Simulation summary

Compound  Space group  Method  Average volume per atom [A^3/atom]
La2CF2  P-3m1, trigonal  r2SCAN meta-GGA  18.2